First-principles data

PBEsol gives Mg2GeO2Se2 (space group Cm) (-1.5% axial strain in the [010] direction) a volume per atom of 19.7 Å3/atom.

PET-OMat-S (machine-learned potential) gives VHfO4 (space group I-4m2) a volume per atom of 12.8 Å3/atom.

PBE+U gives Na2NiGaF7 (space group Imma) a volume per atom of 12.8 Å3/atom.

PBEsol predicts that Ga2Co2Ce (space group I4/mmm) has a volume per atom of 15.8 Å3/atom.

PBE gives ZnPdPtCo (space group Pmm2) (biaxially strained by -1% in the (100) plane) a volume per atom of 13.9 Å3/atom.

LDA gives Ge3Si (space group P3m1) (biaxially strained by +1.5% in the (0001) plane) a volume per atom of 21.7 Å3/atom.

MACE-MPA-0+D3(BJ) (machine-learned potential) predicts that LiNaS2 (space group P63/mmc) has a volume per atom of 18.4 Å3/atom.

PBEsol+D3(BJ) predicts that MgAl2SiO6 (space group P-3m1) (-1.5% biaxial strain in the (0001) plane) has a volume per atom of 9.5 Å3/atom.

revTPSS predicts that Nb7HfC2N6 (space group Pmm2) (under an applied pressure of 10 GPa) has a volume per atom of 10.8 Å3/atom.

WC predicts that orthorhombic molybdenum hemicarbide has a volume per atom of 12.3 Å3/atom.

PBEsol predicts that Al6N3PAs2 (space group Cm) (-3% axial strain in the [001] direction) has a volume per atom of 15.1 Å3/atom.

GFN1-xTB (tight binding) predicts that Mo4Se7Te (space group Pm) (biaxially strained by +4.5% in the (001) plane) (remark: doubtful: it relaxed to a cell whose proportions differ from the given one's by over 8%) has a volume per atom of 21.8 Å3/atom.